Calculated properties

compound	symmetry	method	remark	energy of mixing from HfTi3O8 and HfSn3O8 in the Immm structure [meV/atom]
orthorhombic HfTiSn₂O₈	#44	rSCAN	doubtful: it includes the strain energy of another functional's geometry	23.96